Crystal & System & Functional & Remark & Result \\
\hline
(100) silicon with a 2×1 dimer reconstruction and every dimer atom singly Cl-terminated & etch step (*Si)2(*SiCl)SnCl + Cl2(g) → (*Si)2SnCl2 + *SiCl2 (Cl2 breaking the Sn-Si dimer bond; Sn in place of the reacting Si atom), A$_{cell}$ = 1.18 nm² & HSE06-D3(BJ)//r2SCAN+rVV10 & its k-points omit Γ, so the gap may be too wide & calculated E$_g$ of the thin slab before reaction, surface states included 1.92 eV; slab HOMO energy vs. vacuum before the reaction step -6.58 eV; lowest unoccupied level of the slab relative to the vacuum level before reaction -4.66 eV \\
hydroxylated α-Al$_2$O$_3$(0001) (15.3 bridging OH nm⁻²) & reaction O-WF5* + H2O → O-WF4(OH)* + HF (co-reactant's ligand exchange; following O-H* + WF6 → O-WF5* + HF; the grafted W is bonded to one O of the surface), A$_{cell}$ = 1.37 nm² & HSE06-D3(BJ)//r2SCAN+rVV10 & - & calculated thin-slab E$_g$ including surface states prior to reaction 3.65 eV; slab HOMO energy vs. vacuum before reaction -7.75 eV; slab LUMO energy relative to vacuum before the reaction step -4.09 eV; calculated thin-slab band gap including surface states at the transition state 4.28 eV \\